Computed values

Q: What does DFT (r2SCAN) give for Co3Ni3Cu4 (P3m1)?
A: The heat of formation is 0.02 eV atom⁻¹.

Task: estimate the HSEsol result for V2CoRu (P4/mmm).
Answer: density of states N(E) averaged over approximately EF ± 0.4 eV 0.471 states/eV per atom, electron spin polarization in an energy window around EF 66.88 % and largest local magnetic moment (spin contribution) 1.771 μ_B

Q: What does DFT (r2SCAN) give for a V_{Ti}^0 center in ordered Mg0.5Zn0.5TiPd2 (R-3m) (32 atoms/cell)?
A: The density of states N(E) averaged over approximately EF ± 0.4 eV is 0.762 states/eV per atom.

Task: estimate the hybrid DFT (HSE06) result for a Ni_{As}^0 center in NiAsS (P213) (24 atoms/cell).
Answer: density of states N(E) averaged over approximately EF ± 0.4 eV 0.147 states/eV per atom, electron spin polarization in an energy window around EF 39.42 %, total spin moment per cell 9 μ_B and largest local magnetic moment (spin contribution) 1.169 μ_B

Q: What does rVV10 give for a neutral In-on-As antisite (site 2 of 4) in InGa4As4Sb (Cm) (30-atom cell, from the pure elements) (remark: doubtful: it includes the strain energy of another functional's geometry)?
A: The ΔEf is 2.19 eV.

Q: What does r2SCAN+D3(BJ) give for a neutral Se vacancy (site 3 of 3) in Hf2TaS3Se3 (P3m1) (36-atom cell)?
A: The mean outward relaxation of the nearest neighbours around the defect is -0.011 angstrom and the maximum host-atom displacement is 0.032 angstrom.

Task: estimate the DFT (PBEsol) result for Mn3Fe4 (R3m) (remark: not the ground state; doubtful).
Answer: largest local magnetic moment (spin contribution) 0.826 μ_B

Q: What does MACE-MPA-0 (machine-learned potential) give for the (100) Au6Cu3Ga2 surface (P-1) (film thickness 13.7 Å) (remark: doubtful: the cells may differ in a second way, such as a distortion that only some of them made, so their differences needn't come from the stated change)?
A: The surface energy per unit area is 0.73 J/m^2.

Q: What does hybrid DFT (HSE06) give for a two-dimensional crystal of ZrSnSe4?
A: The EA is 6.00 eV.

Q: What does DFT (r2SCAN) give for the (100) HfNi2Cu surface (I4/mmm) (film thickness 5.6 Å)?
A: The vacuum work function is 4.14 eV.

Task: estimate the DFT (PBEsol) result for a neutral Ir vacancy (next to 8 Ir and 5 Si) in Ir3CoSi2 (Pmc21) (24-atom cell, from the pure elements).
Answer: ΔEf 1.05 eV

Q: What does DFT (r2SCAN) give for the (11-20) InBSb2 surface (P3m1) (film thickness 4.0 Å)?
A: The ionization potential is 5.12 eV.